When the Al_Ni defect in Ni2CoRuSi8 (space group No. 69) (1 in 4) is calculated with GGA-PBEsol, the density of states N(E) averaged over approximately E_F ± 0.4 eV is 0.224 states/eV per atom.
We ran DFT-LDA on Mn6N (space group C2/m) and found that its density of states N(E) averaged over approximately E_F ± 0.4 eV is 1.164 states/eV per atom.
When the Sb_Ge defect (site 3 of 4) in Ge4C (space group No. 166) (1 in 24) is calculated with HISS, the density of states N(E) averaged over approximately E_F ± 0.4 eV is 0.128 states/eV per atom.
We ran DFT-LDA on Zn substituting for Ir in D019 WIr3 (space group P63/mmc) (1 in 18) and found that its density of states N(E) averaged over approximately E_F ± 0.4 eV is 0.585 states/eV per atom.
When Ag substituting for Mn (12-fold site) in antiperovskite Mn4N (space group Pm-3m) (1 in 32) is calculated with GGA-PBEsol (remark: doubtful), the density of states N(E) averaged over approximately E_F ± 0.4 eV is 0.960 states/eV per atom and the highest spin magnetic moment among all atomic sites is 3.205 μ_B.
We ran BEEF-vdW on a neutral vanadium-on-Ni antisite in GaNiV (space group No. 107) (27-atom cell) and found that its density of states N(E) averaged over approximately E_F ± 0.4 eV is 0.833 states/eV per atom, its spin polarisation near the Fermi level is -3.32 %, its total spin moment m_s of the cell is 1.603 μ_B and its highest spin magnetic moment among all atomic sites is 0.844 μ_B.
We ran r²SCAN on ordered Ba0.75Ca0.25Mg (space group No. 123) and found that its density of states N(E) averaged over approximately E_F ± 0.4 eV is 0.909 states/eV per atom.
We ran GGA-PBEsol on the Ga_Zn defect (next to 2 Cu and 10 Zn) in Zn8Cu (space group No. 139) (1 in 24) and found that its density of states N(E) averaged over approximately E_F ± 0.4 eV is 0.317 states/eV per atom.
We ran r²SCAN on the Y_La defect in Al3Ag2La (space group No. 191) (1 in 9) and found that its density of states N(E) averaged over approximately E_F ± 0.4 eV is 0.268 states/eV per atom.
When the neutral H_i defect in ordered W0.375Mo0.625 (space group No. 99) (32-atom cell) is calculated with HSE, the density of states N(E) averaged over approximately E_F ± 0.4 eV is 0.430 states/eV per atom.
We ran GFN1-xTB (tight binding) on the neutral Ge_Si defect (site 2 of 2) in Ge5Si2C (space group No. 8) (32-atom cell) and found that its density of states N(E) averaged over approximately E_F ± 0.4 eV is 0.103 states/eV per atom.
We ran DFT-LDA on the neutral V_N defect (site 4 of 5) in Ga5InN5As (space group No. 8) (36-atom cell) and found that its density of states N(E) averaged over approximately E_F ± 0.4 eV is 0.115 states/eV per atom.
We ran r²SCAN on SnRh2BaAs (space group No. 107) and found that its density of states N(E) averaged over approximately E_F ± 0.4 eV is 0.469 states/eV per atom.
We ran HSEsol on the neutral v_Si defect in VSi2 (space group No. 139) (27-atom cell) and found that its density of states N(E) averaged over approximately E_F ± 0.4 eV is 0.401 states/eV per atom.
When ordered Hf0.875Zr0.125Si (space group No. 8) is calculated with GGA-PBEsol, the density of states N(E) averaged over approximately E_F ± 0.4 eV is 0.277 states/eV per atom and the HfSi–ZrSi mixing energy (Pnma endmembers as reference) is 0.191 meV atom⁻¹.
When Si substituting for As in MgPt5As (space group P4/mmm) (1 in 4) is calculated with WC, the density of states N(E) averaged over approximately E_F ± 0.4 eV is 0.491 states/eV per atom.
When SnAg2Ba5 (space group No. 69) is calculated with DFT-LDA, the density of states N(E) averaged over approximately E_F ± 0.4 eV is 0.863 states/eV per atom.
We ran DFT-LDA on the neutral V_Ni defect (site 1 of 4) in SnNi8La3 (space group No. 8) (36-atom cell) and found that its density of states N(E) averaged over approximately E_F ± 0.4 eV is 0.736 states/eV per atom.
We ran HISS on the neutral Ag_i defect in InAgRbCl6 (space group No. 5) (27-atom cell) (remark: doubtful: the average over energy may be far from the value at the Fermi level itself, and can even change the other way) and found that its density of states N(E) averaged over approximately E_F ± 0.4 eV is 0.359 states/eV per atom.
We ran HSE on Co9Ag7 (space group P3m1) and found that its density of states N(E) averaged over approximately E_F ± 0.4 eV is 0.305 states/eV per atom, its spin polarisation near the Fermi level is -25.08 % and its highest spin magnetic moment among all atomic sites is 2.356 μ_B.
We ran AM05 on the neutral V_Fe defect in ZnFe4W (space group No. 216) (24-atom cell) and found that its density of states N(E) averaged over approximately E_F ± 0.4 eV is 0.925 states/eV per atom, its spin polarisation near the Fermi level is -4.56 %, its total spin moment m_s of the cell is 23.46 μ_B and its highest spin magnetic moment among all atomic sites is 1.873 μ_B.
We ran AM05 on CoNbTi2 (space group No. 65) and found that its density of states N(E) averaged over approximately E_F ± 0.4 eV is 1.033 states/eV per atom.
We ran HSE on PdPt14W (space group No. 123) and found that its density of states N(E) averaged over approximately E_F ± 0.4 eV is 0.884 states/eV per atom.
When the neutral V_Al defect (next to 8 Al, 2 Cu and 2 Ti) in Al9CuAgTi (space group No. 99) (24-atom cell) is calculated with DFT-LDA, the density of states N(E) averaged over approximately E_F ± 0.4 eV is 0.479 states/eV per atom.